Simulation summary

| Compound | Space group | Method | Modulus of rigidity (Hill average) [GPa] | Young's modulus E in the Hill approximation [GPa] | Poisson's ratio (Voigt–Reuss–Hill average) | Isotropic aggregate VP [km s⁻¹] | vt (polycrystal) [km s⁻¹] | Debye temperature from elastic constants [K] |
|---|---|---|---|---|---|---|---|---|
| Ge5S7 | C2/m | MACE-MPA-0 (machine-learned potential) | 8.59 | 20.38 | 0.187 | 2.462 | 1.529 | 178.7 |